| Formula | Space group | Case | Method | Defect formation energy [eV] |
|---|---|---|---|---|
| cubic Cs3I4Re3S4 | Fm-3m | neutral vacancy on the iodine sublattice (VI), Wyckoff position 24e at (0.29, 0, 0), I-rich limit | r2SCAN+rVV10 | 2.43 |
| E-Al18Cr2Mg3 | - | neutral vacancy on the aluminum sublattice (VAl), 96g site at (0.06, 0.06, 0.33), under Al-rich conditions | r2SCAN | 0.84 |
| SrC2-II | C2/c | neutral Sr vacancy, Sr-rich | r2SCAN | 4.43 |
| hexagonal Co3Si | P6_3/mmc | neutral vacancy on the cobalt sublattice (VCo), cobalt-rich environment | r2SCAN | 1.03 |
| cubic Ir3La3O11 | Pn-3 | neutral vacancy on the lanthanum sublattice (VLa), 4b site (0, 0, 0), under La-rich conditions | r2SCAN | 10.57 |
| Cu8Ge | I4/mmm | neutral Cu vacancy, site 8h at 0.33 0.33 0, Cu-rich | r2SCAN | 0.73 |
| rhombohedral rubidium uranyl nitrate | R-3c | neutral vacancy on the rubidium sublattice (VRb), rubidium-rich environment | r2SCAN | 6.94 |
| cubic Cu7Ni | Fm-3m | neutral vacancy on the copper sublattice (VCu), 4b site (0.5, 0.5, 0.5), under Cu-rich conditions | r2SCAN | 1.16 |
| Sr3ZnPtO6 | R-3c | neutral Zn vacancy, Zn-rich | r2SCAN | 4.05 |
| rhombohedral ordered Sn0.125Ge0.875Te | R3m | neutral vacancy on the germanium sublattice (VGe), Wyckoff position 3a at (0, 0, 0.5), Ge-rich limit | r2SCAN+rVV10 | -0.16 |
| Zr3TiN4 | R-3m | neutral N vacancy, site 6c at 0 0 0.13, N-rich | r2SCAN | 3.24 |
| orthorhombic KO13P4Ta | P2_12_12_1 | neutral vacancy on the potassium sublattice (VK), potassium-rich environment | r2SCAN | 7.37 |
| triclinic MnO7TeV2 | P-1 | neutral vacancy on the manganese sublattice (v_Mn), manganese-rich environment | r2SCAN+U | 4.26 |
| orthorhombic In2Ir | Fddd | neutral vacancy on the iridium sublattice (VIr), iridium-rich environment | r2SCAN | 0.79 |
| hexagonal PSr | P-62m | neutral vacancy on the strontium sublattice (VSr), Wyckoff position 3f at (0.3, 0, 0), in the Sr-rich limit | r2SCAN+rVV10 | 4.46 |
| rhombohedral magnesium cyanamide | R-3m | neutral vacancy on the nitrogen sublattice (VN), nitrogen-rich environment | r2SCAN | 4.26 |
| tetragonal SnTeZr | P4/nmm | neutral vacancy on the tellurium sublattice (VTe), tellurium-rich environment | r2SCAN | 3.25 |
| rhombohedral tin diselenide | R-3m | neutral vacancy on the selenium sublattice (VSe), selenium-rich environment | r2SCAN+rVV10 | 1.12 |
| CaTa2O6 | Pnma | neutral Ta vacancy, Ta-rich | r2SCAN | 15.58 |
| cubic AgCr2Te4 | Fd-3m | neutral vacancy on the tellurium sublattice (VTe), tellurium-rich environment | r2SCAN+rVV10 | 2.12 |
| double perovskite CoMnO6Y2 | - | neutral vacancy on the cobalt sublattice (VCo), cobalt-rich environment | r2SCAN+U | 3.44 |
| orthorhombic Fe6Ga6Sc | Immm | neutral vacancy on the iron sublattice (VFe), 8k position, fractional coordinates 0.25, 0.25, 0.25, Fe-rich chemical potentials | r2SCAN | 1.89 |
| monoclinic GaMoO6Sr2 | P2_1/c | neutral vacancy on the oxygen sublattice (VO), Wyckoff position 4e at (0.29, -0.0, 0.25), O-rich limit | r2SCAN+U | 4.61 |
| tetragonal AlLaSn | I4_1md | neutral vacancy on the aluminum sublattice (VAl), aluminum-rich environment | r2SCAN | -0.09 |
| orthorhombic InK3P2 | Ibam | neutral vacancy on the phosphorus sublattice (VP), phosphorus-rich environment | r2SCAN+rVV10 | 2.40 |
| trigonal O6Ru2Sr | P-31m | neutral vacancy on the ruthenium sublattice (VRu), ruthenium-rich environment | r2SCAN | 6.21 |
| inverse perovskite Dy3InN | - | neutral vacancy on the nitrogen sublattice (VN), nitrogen-rich environment | r2SCAN | 4.98 |
| monoclinic ordered Sc0.25Ga0.75N | Cm | neutral vacancy on the gallium sublattice (VGa), Wyckoff position 2a at (0.75, 0, 0.42), Ga-rich limit | r2SCAN | 7.14 |
| trigonal Al2MgSi2 | P-3m1 | neutral vacancy on the aluminum sublattice (VAl), aluminum-rich environment | r2SCAN | 1.63 |
| orthorhombic Na2S2Zn | Ibam | neutral vacancy on the sulfur sublattice (VS), sulfur-rich environment | r2SCAN | 3.42 |
| orthorhombic RuSiY | Pnma | neutral vacancy on the yttrium sublattice (VY), yttrium-rich environment | r2SCAN | 3.52 |
| hexagonal PtSn | - | neutral vacancy on the tin sublattice (VSn), tin-rich environment | r2SCAN | 2.41 |